Ru(0001) with adsorbed Ru(C2H4)Cl3 by rev-vdW-DF2 (remark: some starts fell apart, so it may be short-lived) => max. Ru-Cl bond length (adsorbate) 2.63 Å